When interstitial H in amorphous In-Ga-Zn oxide (In:Ga:Zn = 2:1:1) (charge -1, with H bonded to Zn at 1.54 Å, Ga at 2.05 Å, and 2.33 Å from the nearest O) is calculated with DFT (r2SCAN) (remark: a learned potential made the glass; this method's wavenumbers just missed their lab check), the highest harmonic vibrational frequency of H is 1874 1/cm and the Bader charge of H is -0.42 e.
We ran DFT (r2SCAN) on an O vacancy holding one H in amorphous In-Ga-Zn oxide (In:Ga:Zn = 2:1:3) (charge +1, with H bonded to In at 1.97 Å, In at 2.03 Å, and 2.64 Å from the nearest O) (remark: a learned potential made the glass; this method's wavenumbers just missed their lab check) and found that its highest harmonic vibrational frequency of H is 1079 1/cm and its Bader charge of H is -0.46 e.
We ran DFT (r2SCAN) on interstitial H in a non-crystalline In-Ga-Zn mixed oxide (In:Ga:Zn = 1:3:6 by moles of metal) (H attached to both Zn (1.69 Å) and Ga (1.74 Å), 2.45 Å from the closest O, charge state q = -1) (remark: a learned potential made the glass; this method's wavenumbers just missed their lab check) and found that its highest harmonic vibrational frequency of H is 1468 1/cm and its Bader charge of H is -0.46 e.
We ran DFT (r2SCAN) on interstitial H in a-InGaZnO4 at a reduced density of 5.24 g/cm³ (-1 charge state, H–Ga bond length 1.55 Å, shortest H···O distance 2.57 Å) (remark: a learned potential made the glass; this method's wavenumbers just missed their lab check) and found that its highest harmonic vibrational frequency of H is 1946 1/cm and its Bader charge of H is -0.36 e.
We ran DFT (r2SCAN) on a V_O filled by one H in amorphous Ga-Zn-O, Ga:Zn = 1:1 (H attached to both Ga (1.64 Å) and Zn (1.72 Å), 2.44 Å from the closest O, charge state q = -1) (remark: a learned potential made the glass; this method's wavenumbers just missed their lab check) and found that its highest harmonic vibrational frequency of H is 1786 1/cm and its Bader charge of H is -0.46 e.
When a V_O filled by one H in amorphous In-Ga-O, In:Ga = 1:2 (H attached to both In (1.83 Å) and Ga (2.08 Å), 2.44 Å from the closest O, charge state q = +1) is calculated with DFT (r2SCAN) (remark: a learned potential made the glass; this method's wavenumbers just missed their lab check), the highest harmonic vibrational frequency of H is 1464 1/cm and the Bader charge of H is -0.47 e.
We ran DFT (r2SCAN) on interstitial H in a non-crystalline In-Ga-Zn mixed oxide (In:Ga:Zn = 3:1:2 by moles of metal) (H attached to both Zn (1.66 Å) and In (1.98 Å), 2.50 Å from the closest O, charge state q = -1) (remark: a learned potential made the glass; this method's wavenumbers just missed their lab check) and found that its highest harmonic vibrational frequency of H is 1403 1/cm and its Bader charge of H is -0.42 e.
We ran DFT (r2SCAN) on interstitial H in a non-crystalline In-Ga-Zn mixed oxide (In:Ga:Zn = 3:2:1 by moles of metal) (H attached to both Zn (1.64 Å) and In (1.86 Å), 2.56 Å from the closest O, charge state q = -1) (remark: a learned potential made the glass; this method's wavenumbers just missed their lab check) and found that its highest harmonic vibrational frequency of H is 1800 1/cm and its Bader charge of H is -0.44 e.
We ran DFT (r2SCAN) on a V_O filled by one H in amorphous Ga-Zn-O, Ga:Zn = 5:1 (H attached to both Ga (1.62 Å) and Zn (1.79 Å), 2.56 Å from the closest O, charge state q = -1) (remark: a learned potential made the glass; this method's wavenumbers just missed their lab check) and found that its highest harmonic vibrational frequency of H is 1786 1/cm and its Bader charge of H is -0.45 e.
When a V_O filled by one H in amorphous In-Ga-O, In:Ga = 2:1 (H attached to both Ga (1.56 Å) and In (2.22 Å), 2.43 Å from the closest O, charge state q = -1) is calculated with DFT (r2SCAN) (remark: a learned potential made the glass; this method's wavenumbers just missed their lab check), the highest harmonic vibrational frequency of H is 1934 1/cm and the Bader charge of H is -0.46 e.
We ran DFT (r2SCAN) on interstitial H in amorphous In-Zn-O with an In/Zn atomic ratio of 5/1 (charge state -1, H bonded to two In atoms (1.87 and 2.04 Å), closest O 2.41 Å away from H) (remark: a learned potential made the glass; this method's wavenumbers just missed their lab check) and found that its highest harmonic vibrational frequency of H is 1444 1/cm and its Bader charge of H is -0.46 e.
We ran DFT (r2SCAN) on an O vacancy filled by one H in amorphous In-Ga-Zn oxide, In:Ga:Zn atomic ratio 5:1:6 (charge state -1, H bonded to two In atoms (1.86 and 2.06 Å), closest O 2.50 Å away from H) (remark: a learned potential made the glass; this method's wavenumbers just missed their lab check) and found that its highest harmonic vibrational frequency of H is 1350 1/cm and its Bader charge of H is -0.45 e.
We ran DFT (r2SCAN) on interstitial H in amorphous In-Ga-O with an In/Ga atomic ratio of 1/1 (H attached to both Ga (1.74 Å) and In (1.91 Å), 2.36 Å from the closest O, charge state q = -1) (remark: a learned potential made the glass; this method's wavenumbers just missed their lab check) and found that its highest harmonic vibrational frequency of H is 1377 1/cm and its Bader charge of H is -0.43 e.
We ran DFT (r2SCAN) on interstitial H in amorphous In-Ga-Zn oxide (In:Ga:Zn = 2:2:1) (charge -1, with H bonded to Ga at 1.63 Å, In at 1.91 Å, and 2.32 Å from the nearest O) (remark: a learned potential made the glass; this method's wavenumbers just missed their lab check) and found that its highest harmonic vibrational frequency of H is 1841 1/cm and its Bader charge of H is -0.46 e.
We ran DFT (r2SCAN) on interstitial H in a non-crystalline In-Ga-Zn mixed oxide (In:Ga:Zn = 1:1:2 by moles of metal) (charge state q = -1, hydrogen forming 1.82 and 1.87 Å bonds to In and a bond of 2.20 Å to Zn, with its nearest O at 2.36 Å) (remark: a learned potential made the glass; this method's wavenumbers just missed their lab check) and found that its highest harmonic vibrational frequency of H is 1789 1/cm and its Bader charge of H is -0.45 e.
We ran DFT (r2SCAN) on an O vacancy holding one H in amorphous Ga-Zn oxide (Ga:Zn = 2:1) (charge -1, with H bonded to Ga at 1.56 Å, Ga at 2.05 Å, and 2.45 Å from the nearest O) (remark: a learned potential made the glass; this method's wavenumbers just missed their lab check) and found that its highest harmonic vibrational frequency of H is 1916 1/cm and its Bader charge of H is -0.44 e.
We ran DFT (r2SCAN) on an O vacancy filled by one H in amorphous In-Ga-Zn oxide, In:Ga:Zn atomic ratio 1:4:1 (H attached to both Zn (1.79 Å) and In (1.90 Å), 2.48 Å from the closest O, charge state q = -1) (remark: a learned potential made the glass; this method's wavenumbers just missed their lab check) and found that its highest harmonic vibrational frequency of H is 1266 1/cm and its Bader charge of H is -0.47 e.
When interstitial H in amorphous In-Ga-Zn oxide (In:Ga:Zn = 2:1:2) (charge -1, with H bonded to Ga at 1.75 Å, In at 1.77 Å, and 2.40 Å from the nearest O) is calculated with DFT (r2SCAN) (remark: a learned potential made the glass; this method's wavenumbers just missed their lab check), the highest harmonic vibrational frequency of H is 1813 1/cm and the Bader charge of H is -0.42 e.
We ran DFT (r2SCAN) on an O vacancy holding one H in amorphous In-Zn oxide (In:Zn = 2:1) (charge -1, with H bonded to Zn at 1.78 Å, In at 2.06 Å, and 2.56 Å from the nearest O) (remark: a learned potential made the glass; this method's wavenumbers just missed their lab check) and found that its highest harmonic vibrational frequency of H is 1080 1/cm and its Bader charge of H is -0.50 e.
When a V_O filled by one H in amorphous Ga-Zn-O, Ga:Zn = 1:5 (H attached to both Ga (1.62 Å) and Zn (1.89 Å), 2.74 Å from the closest O, charge state q = +1) is calculated with DFT (r2SCAN) (remark: a learned potential made the glass; this method's wavenumbers just missed their lab check), the highest harmonic vibrational frequency of H is 1681 1/cm and the Bader charge of H is -0.45 e.
We ran DFT (r2SCAN) on an O vacancy filled by one H in amorphous In-Ga-Zn oxide, In:Ga:Zn atomic ratio 3:1:1 (charge state +1, H bonded to two In atoms (1.83 and 2.09 Å), closest O 2.42 Å away from H) (remark: a learned potential made the glass; this method's wavenumbers just missed their lab check) and found that its highest harmonic vibrational frequency of H is 1427 1/cm and its Bader charge of H is -0.41 e.
When one H trapped in an O vacancy in amorphous In2O3 (charge state +1, H bonded to two In atoms (1.88 and 1.93 Å), closest O 2.67 Å away from H) is calculated with DFT (r2SCAN) (remark: a learned potential made the glass; this method's wavenumbers just missed their lab check), the highest harmonic vibrational frequency of H is 1526 1/cm and the Bader charge of H is -0.48 e.
When a V_O filled by one H in amorphous In-Zn-O, In:Zn = 1:1 (H attached to both Zn (1.67 Å) and In (1.91 Å), 2.51 Å from the closest O, charge state q = -1) is calculated with DFT (r2SCAN) (remark: a learned potential made the glass; this method's wavenumbers just missed their lab check), the highest harmonic vibrational frequency of H is 1384 1/cm and the Bader charge of H is -0.41 e.
When an O vacancy holding one H in amorphous In-Ga-Zn oxide (In:Ga:Zn = 10:1:1) (charge -1, with H bonded to In at 1.86 Å, In at 1.94 Å, and 2.80 Å from the nearest O) is calculated with DFT (r2SCAN) (remark: a learned potential made the glass; this method's wavenumbers just missed their lab check), the highest harmonic vibrational frequency of H is 1523 1/cm and the Bader charge of H is -0.47 e.